- Sc3BiN [Pm-3m]: rev-vdW-DF2 (remark: without LO-TO splitting) top optical phonon 443 cm-1
- chalcopyrite magnesium silicon arsenide [I-42d, No. 122], [100]–[001] shear strain: +1.5%: SCAN median energy of the optical transitions 4.531 eV, energy relative to the unstrained cell 0.785 meV/atom, shear stress 0.720 GPa
- Ba3Sc2ZrO9 [P-3m1, No. 164]: MACE-MPA-0 (machine-learned potential) (remark: without LO-TO splitting) top optical phonon 654 cm-1
- Ir3Cd7 [Im-3m, No. 229]: SevenNet-l3i5 (machine-learned potential) shear modulus (Hill average) 20.58 GPa, Young's modulus (Hill average) 56.88 GPa, elastic constant C11 123.2 GPa, elastic constant C12 59.21 GPa, elastic constant C44 15.19 GPa, Poisson's ratio (Hill average) 0.382
- ordered GaP0.5Sb0.5 [P3m1, No. 156], 12% unlike-species pairs, P3m1 ordering: r2SCAN meta-GGA energy relative to the P3m1 order with 25% unlike pairs -2.495 meV/atom
- CaMg [Pm-3m, No. 221]: rSCAN volume 31.5 Å³/atom
- HfTi3Mo2Ge4 [Amm2]: PET-OMat-S (machine-learned potential) (remark: without LO-TO splitting) top optical phonon 312 cm-1
- RhAl [P213]: r2SCAN meta-GGA volume 13.7 Å³/atom